Simulation summary

Compound; Functional; Al–C distance in the transition state, breaking bond [Å]; Transition-state imaginary-mode wavenumber with immobile slab atoms, sign dropped [cm^-1]; Transition-state net Bader charge of the adsorbate [e]; ΔZPE‡ (forward) [eV]
reaction Al(CH3CH(CH2)CH3)(EtCp)* → Al(EtCp)* + CH3CH(CH2)CH3* on Al/Ru-terminated RuAl(110); rev-vdW-DF2; 2.48; 90; 0.24; 0.00